{"compound": "MnRuCoSi", "space_group": "No. 216", "system": "(1 1 0) slab, 6.1 Å film", "method": "GGA-PBEsol", "surface energy σ [J/m2]": 2.39}